According to r2SCAN+D3(BJ), monoclinic Ta3TeSe5 in Cm, #8 (remark: doubtful) has a density of states within about 0.2 eV of the Fermi level of 0.396 states/eV per atom.

According to rMS-RPBEl, Pb3HgTe4 in P4/mmm (remark: doubtful: the average over energy may be far from the value at the Fermi level itself, and can even change the other way) has a density of states within about 0.2 eV of the Fermi level of 0.399 states/eV per atom.

At the r²SCAN level, Pt5GaAs in P4/mmm shows a density of states within about 0.2 eV of the Fermi level of 0.153 states/eV per atom.

At the optB88-vdW level, orthorhombic GeSi6C in Amm2, #38 (+1.5% axial strain along [001] at fixed cross-section) shows a density of states within about 0.2 eV of the Fermi level of 0.071 states/eV per atom.

According to PBEsol, orthorhombic Zr3Ga4 in Immm, #71 ((001) biaxial strain, ε = -0.5%) has a density of states within about 0.2 eV of the Fermi level of 0.472 states/eV per atom, an energy relative to the unstrained cell of 0.828 meV/atom and a mean in-plane stress, positive in tension of -1.266 GPa.

At the r²SCAN level, Fe2PtCoNi4 in P4/mmm shows a density of states within about 0.2 eV of the Fermi level of 0.546 states/eV per atom, a spin polarisation near the Fermi level of -48.85 %, a largest spin moment on one atom of 3.281 μB and an orbital moment of the most magnetic element of 0.061 μB.

At the PBEsol level, Zr2CoNiSi2 in C2/m (+0.75% uniaxial strain along [100]) shows a density of states within about 0.2 eV of the Fermi level of 0.579 states/eV per atom, an energy relative to the unstrained cell of 0.772 meV/atom and a uniaxial stress, positive in tension of 2.084 GPa.

At the r²SCAN level, tetragonal Pt4HgCu5 in P4/mmm, #123 shows a density of states within about 0.2 eV of the Fermi level of 0.590 states/eV per atom.

According to r²SCAN, rhombohedral Au2Ag3 in R-3m, #166 has a density of states within about 0.2 eV of the Fermi level of 0.259 states/eV per atom.

At the HSE06 level, trigonal Hf5TaAlC3 in P3m1, #156 shows a density of states within about 0.2 eV of the Fermi level of 0.345 states/eV per atom.

At the r2SCAN+rVV10 level, orthorhombic MoRu3Ni2 in Amm2, #38 (+1% uniaxial deformation along [100]) shows a density of states within about 0.2 eV of the Fermi level of 1.000 states/eV per atom, an energy relative to the unstrained cell of 1.675 meV/atom and a uniaxial stress, positive in tension of 4.281 GPa.

At the PBEsol level, monoclinic Mo5Rh3Ni2 in Cm, #8 (under 10 GPa) shows a density of states within about 0.2 eV of the Fermi level of 0.875 states/eV per atom.

At the PBEsol+U+SOC level, tetragonal BaEu4Y4 in I4/mmm, #139 shows a density of states within about 0.2 eV of the Fermi level of 1.441 states/eV per atom, a largest spin moment on one atom of 6.801 μB and a largest orbital moment on one atom, in size of 0.049 μB.

According to PBEsol, cubic CsGaCl3 in Pm-3m, #221 (Pm-3m starting model) has a density of states within about 0.2 eV of the Fermi level of 0.173 states/eV per atom, a shear modulus (Hill average) of 16.87 GPa, a Young's modulus (Hill average) of 43.80 GPa, an elastic constant C11 of 59.02 GPa, an elastic constant C12 of 24.72 GPa and an elastic constant C44 of 16.68 GPa.

At the LDA (VWN) level, tetragonal MoGa in I41/amd, #141 shows a density of states within about 0.2 eV of the Fermi level of 0.639 states/eV per atom.

According to PBEsol, WMo3VC5 in Amm2 (-2% uniaxial strain along [001]) has a density of states within about 0.2 eV of the Fermi level of 0.371 states/eV per atom, an energy relative to the unstrained cell of 6.595 meV/atom and a uniaxial stress, positive in tension of -10.12 GPa.

According to HSEsol, hexagonal ScAuSn in P-62m, #189 has a density of states within about 0.2 eV of the Fermi level of 0.307 states/eV per atom.

According to PBEsol, tetragonal SnSiP2 in I-42d, #122 (at the lattice parameters of ZnSiP2) has a density of states within about 0.2 eV of the Fermi level of 0.577 states/eV per atom.

At the LDA (VWN) level, trigonal RePtS3Se in P3m1, #156 shows a density of states within about 0.2 eV of the Fermi level of 0.644 states/eV per atom, a spin polarisation near the Fermi level of 39.93 % and a largest spin moment on one atom of 0.565 μB.

At the PBEsol+SOC level, tetragonal EuLi4P3 in P4/mmm, #123 shows a density of states within about 0.2 eV of the Fermi level of 0.662 states/eV per atom, a largest spin moment on one atom of 6.402 μB and a largest orbital moment on one atom, in size of 0.382 μB.

At the TASK level, Nb2Ti3Cu4 in P-3m1 (on the lattice of Nb2Ti3Mo4) shows a density of states within about 0.2 eV of the Fermi level of 1.261 states/eV per atom.

At the TPSS level, TiRuRhAl in F-43m (+2.4% biaxial strain in the (110) plane) shows a density of states within about 0.2 eV of the Fermi level of 0.079 states/eV per atom.

At the r²SCAN level, tetragonal yttrium dicarbide (+1% uniaxial deformation along [110]) shows a density of states within about 0.2 eV of the Fermi level of 0.243 states/eV per atom, a mean Fermi velocity of 9.592 10⁵ m/s, an energy relative to the unstrained cell of 0.828 meV/atom and a uniaxial stress, positive in tension of 1.945 GPa.

According to HISS, cubic UCo4Sn in F-43m, #216 (+0.5% uniaxial deformation along [111]) has a density of states within about 0.2 eV of the Fermi level of 0.471 states/eV per atom, an energy relative to the unstrained cell of 0.242 meV/atom and a uniaxial stress, positive in tension of 1.195 GPa.